pristine (-111) facet of m-ZrO2, surface Zr atom (bonded to 6 O, and to F of the adsorbate; 1.6 Å below the adsorbate-free surface's top heavy atom; one of 2 alike) beside reacted ClF3 (split into ClF (on O and Zr) and 2 × F (on Zr)), adsorbed at an areal density of 0.75/nm²
functional: r2SCAN ΔSCF on r2SCAN+rVV10 geometries
remark: its lab check passed, but had no case like this; its calibration, in a metal, may not carry over; other products may be lower; less sure for a transition metal in a compound
zirconium 3d5/2 ionisation energy referred to the adsorbate-free surface's vacuum level after calibration against a single measured line: 186.79 eV